Calculated properties

crystal  space group  theory  G_H [GPa]  Hill Young's modulus E_H [GPa]
In2GaP3  Cmc21  PET-OMat-S+D3(BJ) (machine-learned potential)  37.42  95.22
Li4Cu4PAs3  No. 38  MACE-MPA-0 (machine-learned potential)  22.64  59.62